crystal	system	theory	remark	net spin on all the Ir atoms [electrons]	net spin on all the N atoms [electrons]	net spin on all the Si atoms [electrons]
beta-Si3N4	Ir-for-Si substitution, defect charge -2, electron spin 1/2, point symmetry ~C1	DD-PBE0 on HSE06 geometries	the ground state is unsure	0.64	0.28	0.08